First-principles data

Compound	System	Theory	Remark	Result
CoSi2(111) without adsorbates, its outer trilayer consisting of one Co plane between two Si planes	surface Co atom (bonded to 6 Si, and to C and Al of the adsorbate; 0.1 Å below the adsorbate-free surface's top heavy atom) beside intact adsorbed AlMe3, coverage 0.91 × 10¹⁴ cm⁻²	RPBE ΔSCF on r2SCAN+rVV10 geometries	its lab check passed, but had no case like this; at best metastable, as a reacted form is lower	Co 2p3/2 binding energy shift relative to the substrate peak -0.18 eV
bare Co(0001)	surface Co atom (bonded to 9 Co, and to 2 C of the adsorbate; 0.1 Å above the adsorbate-free surface's top heavy atom; one of 2 alike) beside reacted thiophene (rearranged), coverage 1.19 per nm²	r2SCAN ΔSCF on r2SCAN+rVV10 geometries	its lab check passed, but had no case like this; other products may be lower; about the mean of a spin-split line	Co 2p3/2 binding energy shift relative to the substrate peak -0.01 eV; Co 2p3/2 BE shift from the substrate line (initial-state part only) -0.09 eV; screening component of the substrate-referenced cobalt 2p3/2 binding-energy shift 0.08 eV